Calculated properties

Hf$_{2}$TiCN$_{2}$ (I4/mmm) by DFT (PBE) → density of states within about 0.2 eV of the Fermi level 0.271 states/eV per atom
PbSiP$_{2}$ (P3m1), -0.5% biaxial strain in the (0001) plane by DFT-LDA → density of states within about 0.2 eV of the Fermi level 0.091 states/eV per atom
Sr2BiNbO6 (P4/mmm) by DFT (PBE) → density of states within about 0.2 eV of the Fermi level 0.130 states/eV per atom
potassium hexachlorotantalate(IV) (K$_{2}$TaCl$_{6}$) (Fm$\bar{3}$m), at 1 GPa by DFT (PBEsol) → density of states within about 0.2 eV of the Fermi level 0.731 states/eV per atom
KIn$_{2}$CP (P4mm), -2.25% biaxial strain in the (110) plane, other dimensions held by r2SCAN meta-GGA (remark: doubtful) → density of states within about 0.2 eV of the Fermi level 0.077 states/eV per atom
KNi$_{2}$Se$_{2}$ (I4/mmm), +2.4% biaxial strain in the (001) plane by DFT (PBEsol) → density of states within about 0.2 eV of the Fermi level 1.038 states/eV per atom, energy relative to the unstrained cell 4.300 meV/atom, mean in-plane stress, positive in tension 1.488 GPa
TiMoCN (R3m) by DFT (PBE) → density of states within about 0.2 eV of the Fermi level 0.401 states/eV per atom, mean Fermi velocity 5.137 10⁵ m/s
ordered Cd$_{0.5}$Zn$_{2.5}$As$_{2}$ (P$\bar{4}$2m) by DFT-LDA (remark: doubtful) → density of states within about 0.2 eV of the Fermi level 0.182 states/eV per atom
Ni$_{2}$Cu$_{3}$ (C2/m), -1% biaxial strain in the (001) plane by DFT (PBEsol) (remark: doubtful) → density of states within about 0.2 eV of the Fermi level 0.749 states/eV per atom
MoReS$_{4}$ (P$\bar{6}$m2), at 2 GPa by DFT-LDA → density of states within about 0.2 eV of the Fermi level 0.509 states/eV per atom, largest spin moment on one atom 0.000 μB
tungsten carbide (WC) (P6$_{3}$mc), +2% biaxial strain in the (0001) plane by r2SCAN meta-GGA → density of states within about 0.2 eV of the Fermi level 0.418 states/eV per atom, energy relative to the unstrained cell 4.998 meV/atom, mean in-plane stress, positive in tension 3.123 GPa
RePd9 (P-6m2) by DFT (PBEsol) → density of states within about 0.2 eV of the Fermi level 1.751 states/eV per atom